Computed values

cubic TiPt12In3 [#229] by r2SCAN → heat of formation -0.58 eV atom⁻¹
tetragonal SrAgSn3 [#107] by r2SCAN+rVV10 → theoretical energy band gap 0.00 eV
tetragonal Hg2Cd3SeS4 [#119] by r2SCAN → compression modulus 58 GPa
monoclinic LaIn3I6 [#14], (3 1 -1) surface plane by r2SCAN+rVV10 (remark: perhaps lowered by a distortion) → E_surf 0.22 J/m^2